Computed values

rev-vdW-DF2//r²SCAN+rVV10 gives the reaction O-Hf(NEt2)3* + H → O-Hf(NEt2)2* + HNEt2 (ligand's removal by a hydrogen atom; following O-H* + Hf(NEt2)4 → O-Hf(NEt2)3* + HNEt2; the grafted Hf is bonded to one O and one OH of the surface) on alpha-cristobalite SiO2 (101) surface, single silanol coverage 4.9 /nm² (1.63 nm² supercell) (remark: not checked against measurements; a lower path may exist) an activation barrier (from the start of the path) of 0.37 eV, a transition-state energy (relative to the separated reactants) of 0.26 eV, a reverse barrier (from the adsorbed products) of 0.95 eV and an overall barrier (largest rise from any state to a later one, desorption included) of 0.55 eV.